Formula, Symmetry, Functional, Result
orthorhombic ZrSn2Se4, Pbam, HSE06, calculated least direct gap 1.05 eV; calculated band gap with spin-orbit coupling 0.99 eV
orthorhombic HfMoSi(210) slab, Pnma, "BEEF-vdW, on RPBE's structures", adsorption energy of CO by BEEF-vdW -2.04 eV